Computed values

| Crystal | Case | Theory | Remark | Shortest bond from adsorbate N to surface Ge [Å] | Largest change in Ta-N bond length on adsorption [Å] | Largest change in C-N bond length on adsorption [Å] | Largest change in C-H bond length on adsorption [Å] |
|---|---|---|---|---|---|---|---|
| Ta(NMe2)5 adsorbed on bare Ge(100), with buckled dimers (p(2×2)) | not dissociated, surface concentration 0.78E14 cm-2 | r2SCAN+rVV10 | partly dissociated, with a bond stretched by over 18%; at best metastable, as a reacted form is lower in r2SCAN+rVV10 | 2.07 | 0.401 | 0.038 | -0.014 |